Simulation summary

Task: estimate the ωB97M-V//ωB97X-D3(BJ) result for the gas-phase protolysis NbH3Cp2 + N2H4 → NbH2(NH2NH)Cp2 + H2 (remark: this method missed its lab check on transition metals' reaction enthalpies).
Answer: H(products) − H(reactants) at 298 K 33.9 kJ/mol, ΔG$_{r}$ at 1 bar and 100 °C 47.1 kJ/mol, ΔG$_{r}$ at 1 bar and 200 °C 50.2 kJ/mol, ΔG$_{r}$ at 1 bar and 300 °C 52.9 kJ/mol and ΔG$_{r}$ at 1 bar and 400 °C 55.3 kJ/mol

Task: estimate the LAK on r2SCAN geometries result for a Zn atom (bonded to 4 O; 3.90 Å from the defect) at an O vacancy holding two H (charge 0; as two H on metals; the missing O was bonded to 4 Zn; nearest metals Zn at 1.7 Å, Zn at 2.0 Å, Zn at 2.5 Å, Zn at 3.1 Å and Zn at 3.4 Å) in a-In-Zn-O (cation ratio In:Zn = 1:3) (remark: such values missed their lab check; a learned potential made the glass; includes a lasting rearrangement of the glass).
Answer: ⁶⁷Zn quadrupolar coupling constant C_Q -24.0 MHz

Task: estimate the HSE06 on r2SCAN geometries result for an In atom (neighbours O at 2.05, 2.09, 2.13, 2.16 and 2.18 Å; nearest metal Zn at 2.94 Å; 4.96 Å from the defect) at an O vacancy with one H 3.4 Å away (charge 0; as H on metal; the missing O was bonded to 2 Ga and 1 Zn; the metals nearest to the vacant site are Ga at 1.3 Å, Ga at 2.0 Å, Zn at 2.6 Å, Zn at 3.1 Å and Zn at 3.4 Å) in amorphous In-Ga-Zn oxide (In:Ga:Zn = 1:1:2) (remark: a learned potential made the glass; this form is never the stable one in HSE06).
Answer: atomic s spin population ρ$_{s}$ in the PAW sphere 0.003 electrons, atomic p spin population (PAW sphere) 0.002 electrons and d-orbital spin population in the atom's PAW sphere 0.001 electrons

Task: estimate the PBEsol ΔSCF on r2SCAN+rVV10 geometries result for an N atom (in C4H12HfN2; bonded to 2 C and Hf) of the adsorbed product of the step O-H* + O-Hf(NMe2)3* → (O)2Hf(NMe2)2* + HNMe2 (earlier: Hf(NMe2)4 binds at O-H and loses NMe2 as HNMe2) on surface-hydroxylated m-HfO$_{2}$(001) (7.6 OH_br/nm²) (adsorbed at a surface density of 0.95 × 10¹⁴ per cm²) (remark: its lab check passed, but had no case like this; the product may have lower forms).
Answer: BE(N 1s) relative to E$_{vac}$ of the surface prior to adsorption (single-line experimental calibration) 403.05 eV

Task: estimate the DFT-r2SCAN result for an O atom (neighbours Ga at 1.83 Å (which has 4 O), Ga at 1.89 Å (4 O), Ga at 1.99 Å (5 O); 2.67 Å from the defect) at interstitial H (charge -1; as H on metal; nearest metals In at 1.8 Å, Ga at 1.9 Å, Ga at 2.6 Å, In at 2.7 Å and Ga at 3.2 Å) in a-In-Ga-O (cation ratio In:Ga = 1:2) (remark: such values missed their lab check; a learned potential made the glass; usually not the lowest form at this charge).
Answer: C_Q (e²qQ/h) of ¹⁷O 6.25 MHz and asymmetry η$_{Q}$ of the quadrupole coupling tensor 0.36

Task: estimate the DFT-HSE06 result for a regular Si-Si bond with added H and OH near the interface of SiO2 on Si0.5Ge0.5(001) strained to Si (1.6 Å deep in Si$_{0.5}$Ge$_{0.5}$, measured from interface 1) (remark: one site in one model; shallow levels aren't counted; a lower structure may be missing; its depth differs with its charge).
Answer: stable charge state across the Si$_{0.5}$Ge$_{0.5}$ band gap 0.00 e

Q: What does dielectric-dependent r2SCAN hybrid on r2SCAN geometries give for P substituting for B at the B core of a 30° Shockley partial in boron arsenide in F-43m (Burgers vector 1/6⟨112⟩, line along ⟨110⟩, glide plane (111), core structure: glide set, with its core atoms paired along the line, one defect per 13.5 Å of line) (remark: the same calculation in r2SCAN missed its lab check in Si; includes the potential of a charged line, which depends on the cell)?
A: The binding energy to the dislocation (positive = attractive) for a mid-gap Fermi level, charge state +1 at the core and +2 in the bulk is 1.81 eV.

Q: What does DFT-r2SCAN give for a Ga atom (bonded to 5 O; 2.58 Å from the defect) at interstitial H (charge -1; as a hydroxyl; nearest metals Ga at 2.4 Å, Ga at 2.6 Å, Ga at 2.8 Å, Ga at 2.9 Å and Ga at 3.1 Å) in a-Ga-Zn-O (cation ratio Ga:Zn = 2:1) (remark: such values missed their lab check; a learned potential made the glass; metals trap two of the electrons)?
A: The ⁷¹Ga quadrupolar coupling constant C_Q is -16.4 MHz and the asymmetry η$_{Q}$ of the quadrupole coupling tensor is 0.32.